- LiN [I4̄m2]: r2SCAN meta-GGA net magnetic moment 0.00 μB/atom
- PbAlIO₆ [P312]: r2SCAN meta-GGA net magnetic moment 0.00 μB/atom
- TiO(C₂O₄) [Immm]: r2SCAN+rVV10 net magnetic moment 0.00 μB/atom
- MgTiN2 [Cm]: r2SCAN meta-GGA net magnetic moment 0.00 μB/atom
- L12 Cu₃Al [Pm3̄m]: DFT (PBEsol) net magnetic moment 0.00 μB/atom
- Ba₃WO₅Cl₂ [Amm2]: r2SCAN+rVV10 net magnetic moment 0.00 μB/atom
- Li₆PtTe₂ [Fm3̄m]: DFT (PBE) net magnetic moment 0.00 μB/atom
- NaSbTe₂ [R3̄m]: r2SCAN meta-GGA net magnetic moment 0.00 μB/atom